DFT results

According to r²SCAN+U+rVV10 fit to orders, mean field, Rb3Mn2Cl7 in I4/mmm has a mean-field Néel temperature by the fit to orders of 128 K.

According to r²SCAN+U+rVV10 fit to orders, VF4 in Fdd2 (transition: Néel) has a mean-field Néel temperature by the fit to orders of 29 K and a Curie-Weiss temperature by the fit to orders of 5 K.

According to r²SCAN+U fit to orders, Mn5O8 in C2/m (transition: Néel) has a mean-field Néel temperature by the fit to orders of 151 K and a Curie-Weiss temperature by the fit to orders of 84 K.

At the r²SCAN+rVV10 fit to orders level, rutile MnF2 in P42/mnm (transition: Néel) shows a mean-field Néel temperature by the fit to orders of 134 K, a Curie-Weiss temperature by the fit to orders of -138 K, a magnon bandwidth by the fit to orders of 14 meV and a magnon speed by the fit to orders of 5.0 km/s. In the lab, it shows a Curie-Weiss temperature of -82 K (body-centred tetragonal).

According to r²SCAN+rVV10 fit to orders, Co5Se4I2 in P-4m2 (transition: Néel) has a mean-field Néel temperature by the fit to orders of 515 K, a Curie-Weiss temperature by the fit to orders of -1004 K and a magnon bandwidth by the fit to orders of 117 meV.

According to r²SCAN+U fit to orders, mean field, TlSr2MnO5 in Ima2 (transition: Néel) has a mean-field Néel temperature by the fit to orders of 300 K.

At the r²SCAN+rVV10 fit to orders level, RbMn4AsSe3 in Amm2 (transition: Néel) shows a mean-field Néel temperature by the fit to orders of 1553 K, a Curie-Weiss temperature by the fit to orders of -2615 K, a magnon bandwidth by the fit to orders of 176 meV and a magnon speed by the fit to orders of 50.1 km/s.

According to r²SCAN+U fit to orders, FeV2SbO8 in Cmmm (transition: Néel) has a mean-field Néel temperature by the fit to orders of 223 K, a Curie-Weiss temperature by the fit to orders of -55 K, a magnon bandwidth by the fit to orders of 121 meV and a magnon speed by the fit to orders of 12.7 km/s.

According to r²SCAN+U+rVV10 fit to orders, mean field, Rb2MnICl3 in I4mm has a mean-field Néel temperature by the fit to orders of 94 K.

According to r²SCAN+U+rVV10 fit to orders, mean field, Rb3Mn2Br7 in I4/mmm has a mean-field Néel temperature by the fit to orders of 102 K.

At the r²SCAN+U fit to orders level, Co2O(PO4) in P4122 (transition: Néel) shows a mean-field Néel temperature by the fit to orders of 565 K, a Curie-Weiss temperature by the fit to orders of -396 K, a magnon bandwidth by the fit to orders of 94 meV and a magnon speed by the fit to orders of 26.0 km/s.

According to r²SCAN+U fit to orders, mean field, BaSrCrF6 in Pmmm (transition: Néel) has a mean-field Néel temperature by the fit to orders of 128 K.

According to r²SCAN+U fit to orders, mean field, LiVF3 in R-3 (transition: Néel) has a mean-field Néel temperature by the fit to orders of 442 K.

At the r²SCAN fit to orders level, CuFeO2 in Pna21 (transition: Néel) shows a mean-field Néel temperature by the fit to orders of 1197 K, a Curie-Weiss temperature by the fit to orders of -1222 K, a magnon bandwidth by the fit to orders of 125 meV and a magnon speed by the fit to orders of 36.4 km/s.

According to r²SCAN+U fit to orders, Rb2MnPdF6 in P4/mmm has a mean-field Néel temperature by the fit to orders of 1121 K.

According to r²SCAN+U+rVV10 fit to orders, mean field, Cs3Mo2Cl9 in P-3m1 (transition: Néel) has a mean-field Néel temperature by the fit to orders of 105 K.

At the r²SCAN+U fit to orders, mean field level, KMo2F7 in Fm-3m (transition: Néel) shows a mean-field Néel temperature by the fit to orders of 368 K.

According to r²SCAN+rVV10 fit to orders, K2AgFeI6 in P21/c (transition: Néel) has a mean-field Néel temperature by the fit to orders of 142 K, a Curie-Weiss temperature by the fit to orders of -276 K, a magnon bandwidth by the fit to orders of 22 meV and a magnon speed by the fit to orders of 18.3 km/s.

According to r²SCAN fit to orders, mean field, MnCrO3 in P-1 (transition: Néel) has a mean-field Néel temperature by the fit to orders of 308 K.

According to r²SCAN fit to orders, mean field, PdF2 in Pa-3 (transition: Néel) has a mean-field Néel temperature by the fit to orders of 165 K.

According to r²SCAN+rVV10 fit to orders, NaVCl3 in Pnma (transition: Néel) has a mean-field Néel temperature by the fit to orders of 16 K, a Curie-Weiss temperature by the fit to orders of 2 K, a magnon bandwidth by the fit to orders of 4 meV and a magnon speed by the fit to orders of 0.9 km/s.

At the r²SCAN+U fit to orders level, BaFe2O4 in Ima2 (transition: Néel) shows a mean-field Néel temperature by the fit to orders of 1286 K, a Curie-Weiss temperature by the fit to orders of -1331 K, a magnon bandwidth by the fit to orders of 132 meV and a magnon speed by the fit to orders of 36.6 km/s.

At the r²SCAN fit to orders, mean field level, CoRh2Se4 in Fd-3m (transition: Néel) shows a mean-field Néel temperature by the fit to orders of 459 K.

At the r²SCAN+U fit to orders level, Ca5Mn2O7 in P-1 (transition: Néel) shows a mean-field Néel temperature by the fit to orders of 30 K, a Curie-Weiss temperature by the fit to orders of -32 K, a magnon bandwidth by the fit to orders of 3 meV and a magnon speed by the fit to orders of 1.6 km/s.

At the r²SCAN+U fit to orders level, Ba5Mn2Te2F10 in R-3m (transition: Néel) shows a mean-field Néel temperature by the fit to orders of 443 K and a Curie-Weiss temperature by the fit to orders of -983 K.

According to r²SCAN+U fit to orders, LiCoF4 in I41md (transition: Néel) has a mean-field Néel temperature by the fit to orders of 125 K, a Curie-Weiss temperature by the fit to orders of -152 K, a magnon bandwidth by the fit to orders of 17 meV and a magnon speed by the fit to orders of 5.2 km/s.

According to r²SCAN+U+rVV10 fit to orders, mean field, perovskite KVF3 has a mean-field Néel temperature by the fit to orders of 152 K.

According to r²SCAN+U fit to orders, NASICON-type Na3Fe2(PO4)3 in C2/c (transition: Néel) has a mean-field Néel temperature by the fit to orders of 73 K, a Curie-Weiss temperature by the fit to orders of -86 K, a magnon bandwidth by the fit to orders of 8 meV and a magnon speed by the fit to orders of 4.3 km/s.

At the r²SCAN+U fit to orders, mean field level, La2CrO2I4 in P21/m (transition: Néel) shows a mean-field Néel temperature by the fit to orders of 72 K.

According to r²SCAN+U fit to orders, NiMnO2 in R-3m (transition: Néel) has a mean-field Néel temperature by the fit to orders of 381 K, a Curie-Weiss temperature by the fit to orders of -360 K, a magnon bandwidth by the fit to orders of 92 meV and a magnon speed by the fit to orders of 19.1 km/s.

According to r²SCAN+U fit to orders, Fe2TiO5 in C2/c (transition: Néel) has a mean-field Néel temperature by the fit to orders of 619 K, a Curie-Weiss temperature by the fit to orders of -620 K, a magnon bandwidth by the fit to orders of 67 meV and a magnon speed by the fit to orders of 19.7 km/s.

At the r²SCAN+rVV10 fit to orders, mean field level, MnCrOF5 in P1 (transition: Néel) shows a mean-field Néel temperature by the fit to orders of 621 K.